Task: estimate the DFT (r2SCAN) result for Mn4 Ti1 V1 (P-3m1, no. 164) (remark: doubtful: it includes the strain energy of another functional's geometry).
Answer: energy of formation 0.06 eV per atom